First-principles data

formula & symmetry & case & functional & remark & E_form [eV atom⁻¹] \\
\hline
Fr2ThI6 (francium thorium iodide) & P-3m1 & - & r²SCAN+D3(BJ)-ATM & - & -1.87 \\
Ti2ZrMoSe6S2 & C2 & - & HSE06 & doubtful: it includes the strain energy of another functional's geometry & -1.15 \\
Sr-Ga compound SrGa6 & P4/mmm & - & rSCAN & doubtful: it includes the strain energy of another functional's geometry & -0.30 \\
BaSbAs2 & C2/m & - & LAK & doubtful: it includes the strain energy of another functional's geometry & -0.69 \\
Co-Cu-Pt-Ni compound Co4CuPt3Ni6 & P1 & - & MACE-MPA-0 (machine-learned potential) & - & -0.03 \\
NbW2S3Te3 & Cm & 2D sheet, 1 layer & rev-vdW-DF2 & doubtful: it includes the strain energy of another functional's geometry & -0.50 \\
RbSn2Br5 (rubidium tin bromide) & I4/mcm & - & r2SCAN & - & -1.27 \\
RaIrPtO6 (radium iridium platinum oxide) & P312 & - & mBEEF & doubtful: it includes the strain energy of another functional's geometry & -1.30 \\
Co3NiAl3 & R3m & - & r2SCAN & doubtful & -0.04 \\
YCuOSe & P4/nmm & - & PBEsol & - & -2.02 \\
Li2IrBr6 (lithium iridium bromide) & P-31m & - & SCAN+rVV10 & - & -1.10 \\
Mg3Cd4ZnO8 & Pmm2 & - & MACE-MPA-0 (machine-learned potential) & - & -1.76 \\
Au-Ag-In-Sn compound Au8Ag2InSn & C2/m & - & PBEsol & - & -0.09 \\
VWAsP & Pmn2_1 & - & r²SCAN+SOC & doubtful: it includes the strain energy of another functional's geometry & -0.47 \\
Pb6Te3Se2S & Pmm2 & - & PBEsol & - & -0.43 \\
Ba3In2P4 & C2/m & - & r2SCAN & - & -0.97 \\
Sc-Zr-Pd compound Sc2ZrPd3 & P4/mmm & - & PET-OMAD-S (machine-learned potential) & - & -0.80 \\
ordered In0.5Ga0.5S0.75Se0.25 & Cm & - & SevenNet-0+D3(BJ) (machine-learned potential) & - & -0.62 \\
Hf3Ir3Co3Al2In & Imm2 & - & r²SCAN+rVV10 & doubtful: it includes the strain energy of another functional's geometry & -0.76 \\
SrNb2O6 (strontium niobium oxide) & P-31m & - & HSE06 & - & -3.02 \\
Zr-Ni-Pd-Bi compound Zr4Ni3PdBi4 & Fmm2 & - & SevenNet-0 (machine-learned potential) & doubtful: it includes the strain energy of another functional's geometry & -0.31 \\
Zr6FeSn2 & P-62m & - & LDA & doubtful: it includes the strain energy of another functional's geometry & -0.45 \\
Ru-Co-Ni-Cu compound RuCo3Ni2Cu2 & P-1 & - & r2SCAN & - & 0.13 \\
Mo-W-Pt-Cu compound Mo2WPt6Cu3 & Cmmm & - & HSE06 & - & -0.32 \\
Ca2Zn3In & Cm & - & HSE06 & doubtful: it includes the strain energy of another functional's geometry & -0.32 \\
Fe-Zn-Ga compound Fe4ZnGa & C2/m & - & r2SCAN & - & -0.06 \\
Ru-Fe-Ir compound RuFeIr4 & Pmmm & - & MACE-MPA-0 (machine-learned potential) & - & -0.03 \\
K3ScH2F4 & C2/m & - & r2SCAN & - & -2.50 \\
SrLa5In6 & Immm & - & r2SCAN & - & -0.62 \\
Ba-Rh-Pd-Bi compound BaRhPdBi2 & P2_1/m & - & r2SCAN & doubtful: it includes the strain energy of another functional's geometry & -0.61 \\
TaPtSe3Te & Cm & - & HSE06+D3(BJ) & doubtful: it includes the strain energy of another functional's geometry & -0.49 \\
ordered TaMo0.5W0.5SiC3 & Cm & - & r²SCAN+D3(BJ)-ATM & - & 0.13 \\